{"compound": "Au1 Ir1 Y2", "space_group": "P4/mmm, #123", "method": "r²SCAN", "bulk modulus [GPa]": 111}
{"compound": "Au1 Nb1", "space_group": "Cmme, #67", "method": "r²SCAN", "density of states at the Fermi energy [per eV per atom]": 0.63}